{"compound": "non-crystalline In–Ga–Zn oxide with [In]:[Ga]:[Zn] = 1:3:6", "system": "Zn atom (bonded to 4 O; 2.57 Å from the defect) at interstitial H (charge -1; as a hydroxyl; nearest metals Zn at 2.6 Å, Zn at 2.6 Å, Zn at 2.6 Å, Ga at 2.6 Å and Zn at 2.8 Å)", "method": "HSE06 on r²SCAN geometries", "remark": "such values missed their lab check; a learned potential made the glass; it may ionize in a larger cell; metals trap two of the electrons, and in HSE06 such forms are almost never as stable as charge +1; includes a lasting rearrangement of the glass", "quadrupole coupling C_Q of ⁶⁷Zn [MHz]": 43.5}
{"compound": "bare Ru(0001) substrate", "system": "ordered monolayer of the alcohol C10H5F17O (R-OH → RO* + ½ H2, R = 1H,1H,2H,2H-perfluorodecyl), 2.27 molecules per nm², 1 per cell", "method": "optB88-vdW on rev-vdW-DF2 geometries", "remark": "this kind of calculation missed its lab check; such changes were mostly too negative; noisy by about 0.05 eV", "change in work function on coating [eV]": -0.05}